Calculated properties

1. PdKCsH<sub>2</sub> (110) surface (space group I4mm, no. 107), film thickness 6.0 Å: GGA-PBEsol surface energy 0.16 J/m²
2. CoIr<sub>5</sub> (10-10) surface (space group P-62m, no. 189), film thickness 16.1 Å: r²SCAN (remark: not the ground state; doubtful: it includes the strain energy of another functional's geometry) surface energy 3.03 J/m²
3. K2CdSbH (space group P21/m), (100) surface, 14.1 Å film: LDA surface energy 0.25 J/m²
4. Ta2MoGe2Si4 (space group C2), (001) surface, 19.8 Å film: MACE-MPA-0 (machine-learned potential) surface energy 1.53 J/m²